First-principles data

monoclinic Au4AlSn5 in C2/m, #12
functional: r2SCAN
absorptive part of the interband relative permittivity at 3 eV: 11
absorptive part of the interband relative permittivity at 5 eV: 4.0

tetragonal SrIr4Ge6 in I-42m, #121
functional: r2SCAN
absorptive part of the interband relative permittivity at 3 eV: 19
absorptive part of the interband relative permittivity at 5 eV: 9.7

Hf3Ir2Au3 in P-62m
functional: r2SCAN
absorptive part of the interband relative permittivity at 3 eV: 14
absorptive part of the interband relative permittivity at 5 eV: 10

FeCoRh2 in P4/mmm
functional: r2SCAN
absorptive part of the interband relative permittivity at 0.5 eV: 30
absorptive part of the interband relative permittivity at 0.75 eV: 41
absorptive part of the interband relative permittivity at 1 eV: 49
absorptive part of the interband relative permittivity at 1.25 eV: 35
absorptive part of the interband relative permittivity at 1.5 eV: 26
absorptive part of the interband relative permittivity at 2 eV: 23

rhombohedral Ga2AlSn in R-3m, #166
functional: r2SCAN
absorptive part of the interband relative permittivity at 0.5 eV: 112
absorptive part of the interband relative permittivity at 0.75 eV: 103
absorptive part of the interband relative permittivity at 1 eV: 83
absorptive part of the interband relative permittivity at 1.25 eV: 49
absorptive part of the interband relative permittivity at 1.5 eV: 43
absorptive part of the interband relative permittivity at 2 eV: 24

WIr2 in Pnma
functional: r2SCAN
absorptive part of the interband relative permittivity at 3 eV: 33
absorptive part of the interband relative permittivity at 5 eV: 16

monoclinic Y3Ru2Ga4 in C2/m, #12
functional: r2SCAN
absorptive part of the interband relative permittivity at 0.5 eV: 68
absorptive part of the interband relative permittivity at 0.75 eV: 46
absorptive part of the interband relative permittivity at 1 eV: 33
absorptive part of the interband relative permittivity at 1.25 eV: 28
absorptive part of the interband relative permittivity at 1.5 eV: 25
absorptive part of the interband relative permittivity at 2 eV: 18

tetragonal ZrV2Ru3 in P4/mmm, #123
functional: r2SCAN
absorptive part of the interband relative permittivity at 3 eV: 30
absorptive part of the interband relative permittivity at 5 eV: 13

NiPtCuGa in F-43m
functional: r2SCAN
absorptive part of the interband relative permittivity at 3 eV: 9.4
absorptive part of the interband relative permittivity at 5 eV: 7.0

monoclinic AgCuSe in C2/m, #12
functional: r2SCAN
absorptive part of the interband relative permittivity at 0.5 eV: 0.87
absorptive part of the interband relative permittivity at 0.75 eV: 1.1
absorptive part of the interband relative permittivity at 1 eV: 6.2
absorptive part of the interband relative permittivity at 1.25 eV: 7.7
absorptive part of the interband relative permittivity at 1.5 eV: 8.1
absorptive part of the interband relative permittivity at 2 eV: 5.1

tetragonal Ti2Ir3Zn in P4/mmm, #123
functional: r2SCAN
absorptive part of the interband relative permittivity at 0.5 eV: 19
absorptive part of the interband relative permittivity at 0.75 eV: 20
absorptive part of the interband relative permittivity at 1 eV: 20
absorptive part of the interband relative permittivity at 1.25 eV: 25
absorptive part of the interband relative permittivity at 1.5 eV: 29
absorptive part of the interband relative permittivity at 2 eV: 22

SrSb in P-62m
functional: r2SCAN+rVV10
absorptive part of the interband relative permittivity at 0.5 eV: 0.00
absorptive part of the interband relative permittivity at 0.75 eV: 0.00
absorptive part of the interband relative permittivity at 1 eV: 0.03
absorptive part of the interband relative permittivity at 1.25 eV: 0.45
absorptive part of the interband relative permittivity at 1.5 eV: 12
absorptive part of the interband relative permittivity at 2 eV: 14